* MnTlCs$_{2}$Cl$_{6}$ (Fm$\bar{3}$m, #225), Tl$_{\mathrm{Cs}}$[0] center, 40-atom supercell, elemental reference states: HSE06 (remark: doubtful: it includes the strain energy of another functional's geometry) defect formation enthalpy ΔH$_{f}$ 2.41 eV
* ordered PbSe$_{0.5}$Te$_{0.5}$ (C2/m, #12), V$_{\mathrm{Se}}$[0] center (site 2 of 2), 36-atom supercell, elemental reference states: r2SCAN defect formation enthalpy ΔH$_{f}$ 2.73 eV
* AlAg$_{2}$Ca$_{5}$ (Fmmm, #69), Ag$_{\mathrm{Al}}$[0] center, 32-atom supercell, elemental reference states: r2SCAN+SOC (remark: doubtful: it includes the strain energy of another functional's geometry) defect formation enthalpy ΔH$_{f}$ -0.01 eV
* ScTi2Al4 (I4/mmm), neutral Ti-on-Sc antisite, 28-atom cell, from the pure elements: HSE06 (remark: doubtful: it includes the strain energy of another functional's geometry) defect formation enthalpy ΔH$_{f}$ 0.84 eV
* Sn$_{4}$AgAuPd$_{2}$ (P$\bar{3}$m1, #164), C$_{\mathrm{i}}$[0] center, 32-atom supercell, elemental reference states: rev-vdW-DF2 (remark: doubtful: it includes the strain energy of another functional's geometry) defect formation enthalpy ΔH$_{f}$ 4.09 eV
* Al$_{2}$ZnAu$_{4}$La (R$\bar{3}$m, #166), Al$_{\mathrm{Au}}$[0] center (4-fold site), 32-atom supercell, elemental reference states: optB88-vdW (remark: doubtful: it includes the strain energy of another functional's geometry) defect formation enthalpy ΔH$_{f}$ 0.96 eV
* Ba2CaPd3Bi4 (P-4m2), neutral Bi vacancy (site 3 of 3), 30-atom cell, from the pure elements: PBEsol defect formation enthalpy ΔH$_{f}$ 1.71 eV
* Sb6SeTe8, neutral Sb vacancy (next to 1 Se and 5 Te) in a sheet, 30-atom cell, from the pure elements: PBEsol defect formation enthalpy ΔH$_{f}$ 1.49 eV
* MoZrHfN$_{3}$ (P6$_{3}$mc, #186), Zr$_{\mathrm{Mo}}$[0] center, 48-atom supercell, elemental reference states: PET-OMat-S (machine-learned potential) defect formation enthalpy ΔH$_{f}$ -3.99 eV
* Sc2RhZn (Fm-3m), neutral Sc-on-Zn antisite, 32-atom cell, from the pure elements: PBEsol defect formation enthalpy ΔH$_{f}$ 1.74 eV
* ZnAcPO (R$\bar{3}$m, #166), O$_{\mathrm{i}}$[0] center, 32-atom supercell, elemental reference states: PBEsol defect formation enthalpy ΔH$_{f}$ -2.19 eV
* In$_{2}$NP (Cm, #8), O$_{\mathrm{i}}$[0] center, 36-atom supercell, elemental reference states: r2SCAN+rVV10 defect formation enthalpy ΔH$_{f}$ -1.59 eV